Calculated properties

- rhombohedral MgPb3SnS5 in R3m: N12 mean atomic volume 24 Å3/atom
- SnH4 in C2/c: PET-MAD-S 1.6+D3(BJ) (machine-learned potential) (remark: doubtful: it relaxed to a cell whose proportions differ from the given one's by over 8%) mean atomic volume 15 Å3/atom